Within DFT (r2SCAN), a (100) slab of In1 Pd2 U2 (space group P4/mbm, No. 127) (film thickness 3.7 Å) is found to have a work function φ of 3.55 eV. Within hybrid DFT (HSE06), the neutral point defect Hg_i in Br4 Hg1 Na2 (space group Cmmm, No. 65) (28 atoms per supercell) is found to have a calculated largest Eg near the Fermi energy of 1.540 eV and a calculated highest occupied to lowest unoccupied eigenvalue gap of 1.206 eV. A neutral Pd vacancy (5-fold site) in Y2Pd3RhGe4 (space group P-4m2) (40-atom cell) was studied in r²SCAN+D3(BJ)-ATM, where its density of states N(E) averaged over approximately EF ± 0.4 eV equals 0.468 states/eV per atom. Within DFT-PBEsol, the point defect Co_Pd in In1 Mg1 Pd1 Ti1 (space group P4mm, No. 99) (x_Co = 12.5%) is found to have a density of states N(E) averaged over approximately EF ± 0.4 eV of 0.756 states/eV per atom. Ca1 O4 Sb1 (space group P-1, No. 2) was studied in DFT-PBEsol, where its Debye characteristic temperature from elastic data equals 395.4 K. Within DFT (r2SCAN), C substituting for N (next to 1 Ti and 5 Zr) in Zr3TiN4 (space group P-1) (1 in 16) is found to have an a of 3.198 Å, a b-axis lattice constant of 5.526 Å, a c-axis length of 5.538 Å, an average distance from the impurity site to the 6 nearest atoms of 2.243 Å and a lattice volume change on a per-atom basis of 0.530 %. Within DFT (r2SCAN), Ca2 Ni1 Pd1 Sr6 (space group Amm2, No. 38) is found to have a density of states N(E) averaged over approximately EF ± 0.4 eV of 0.678 states/eV per atom. TiNbWN3 (space group P-6) was studied in BEEF-vdW, where its density of states N(E) averaged over approximately EF ± 0.4 eV equals 0.086 states/eV per atom. Measurements on undoped AgGaS2 (chalcopyrite, I-42d) find a band gap of 2.68 eV. Within DFT-PBEsol, the point defect Pt_Ag in chalcopyrite AgGaS2 (x_Pt = 25%) (remark: doubtful: this method may have relaxed the cell to another structure than the given one) is found to have a calculated largest Eg near the Fermi energy of 0.363 eV. La4MoSeS2Te8 (space group Cm) was studied in r²SCAN+D3(BJ) (remark: doubtful), where its density of states N(E) averaged over approximately EF ± 0.4 eV equals 0.379 states/eV per atom. The neutral point defect H_i in Ga3 Sb3 Y10 (space group P-62m, No. 189) (pure-element reservoirs, 32-atom supercell) was studied in vdW-DF2 (remark: doubtful: it includes the strain energy of another functional's geometry), where its ΔEf equals -0.94 eV. The point defect P_Se in As3 Sc4 Se1 (space group Pm-3m, No. 221) (1/4 substitution) was studied in DFT (r2SCAN), where its a equals 5.467 Å, its average distance from the impurity site to the 6 nearest atoms equals 2.648 Å and its lattice volume change on a per-atom basis equals -0.355 %.